Simulation summary

AgSn [Pmma, #51] was studied in vdW-DF3-opt1, where its volume per atom equals 21.4 Å3/atom.

HfTiMnNi [P4mm] was studied in OFR2, where its ΔEf equals -0.36 eV per atom.

Within mBJ, GaAsO4 [I-4] is found to have a computed direct band gap of 6.752 eV.

Within DFT-PBEsol, Au2CoRu [I-4m2, #119] is found to have a density of electronic states g(E) within roughly 0.2 eV on either side of the Fermi level of 1.029 states/eV per atom, an avg. Fermi velocity vF of 2.680 10⁵ m/s, a spin polarization around the Fermi energy of -31.58 % and a maximum local spin moment of 1.851 μB.

GaIn4PSb4 [R3m, #160] was studied in DFT (r2SCAN), where its bulk elastic modulus equals 48 GPa.

NTa [P-62m, #189] was studied in DFT (r2SCAN), where its lattice parameter a equals 5.201 angstrom, its lattice constant c equals 2.910 angstrom, its calculated density equals 14.25 g cm⁻³ and its mean nearest-neighbour (NN) spacing equals 2.082 angstrom. Experimentally, it has a = 5.191, c = 2.906 Å (ε, hexagonal) and a density of 14.1 g/cm³ (hexagonal, directly measured, not X-ray density).

Within DFT (r2SCAN), Au4Hf [I4/m, #87] is found to have a ΔEf of -0.42 eV per atom.

Within DFT (r2SCAN), F6PbSr [R-3m, #166] (remark: without LO-TO splitting) is found to have an ω_max(Γ) of 547 cm-1.

Within HISS, GeHf2 [I4/mcm, #140] (remark: without LO-TO splitting) is found to have an ω_max(Γ) of 254 cm-1.

Within r2SCAN+SOC, Au3Cu3Hf3Ti2Zr [Cmm2, #35] (+2.4% uniaxial strain along [001]) is found to have a density of electronic states g(E) within roughly 0.4 eV on either side of the Fermi level of 0.501 states/eV per atom.

Ag2BaS2Se2Sn [C2, #5] (-2% biaxial strain in the (001) plane) was studied in hybrid DFT (HSE06), where its lowest Γ-point phonon frequency excluding acoustic modes (imaginary reported as negative) equals 39.88 cm-1.

InAl3BP5 [R3m] was studied in HSE12, where its computed direct band gap equals 1.306 eV.